Simulation summary

According to DFT (r2SCAN), cubic Al3Zr has a net moment of 0.00 μB/atom.
At the DFT (r2SCAN) level, Os3RuSm2 (No. 194) (remark: 4f moments left out) shows a net moment of 0.00 μB/atom.
According to DFT (r2SCAN), Be3Ta (No. 166) has a net moment of 0.00 μB/atom.
At the DFT (r2SCAN) level, Pt3Zn2 (P-3m1) shows a net moment of 0.00 μB/atom.
At the r2SCAN+rVV10 level, alpha-AgSbS2 (No. 15) shows a net moment of 0.00 μB/atom.
At the DFT (r2SCAN) level, Mg6Ba2Si3 (No. 12) shows a net moment of 0.00 μB/atom.
According to r2SCAN0, WZr7Sr8O24 (No. 2) has a net moment of 0.00 μB/atom.
According to DFT (r2SCAN), Y27SiB53 (No. 187) has a net moment of 0.00 μB/atom.
At the r2SCAN+rVV10 level, MnBa15P48 (No. 1) (remark: the magnetic order is undecided) shows a net moment of 0.08 μB/atom.
At the r2SCANh level, CuBi3Ge6O18 (No. 1) shows a net moment of 0.00 μB/atom.
At the r2SCAN+U level, VCaSiO5 (No. 14) shows a net moment of 0.00 μB/atom.
According to DFT (r2SCAN), Ga2Cu2Nd (No. 139) (remark: 4f moments left out) has a net moment of 0.00 μB/atom.
At the r2SCAN+rVV10 level, Cs2GeCl6 (Fm-3m) shows a net moment of 0.00 μB/atom.
According to r2SCAN+U+rVV10, CdCuF4 (No. 140) has a net moment of 0.00 μB/atom.
At the r2SCAN+U level, VTi2O5 (No. 15) shows a net moment of 0.00 μB/atom.
According to DFT (r2SCAN), Al2Fe21B6 (No. 225) has a net moment of 1.72 μB/atom.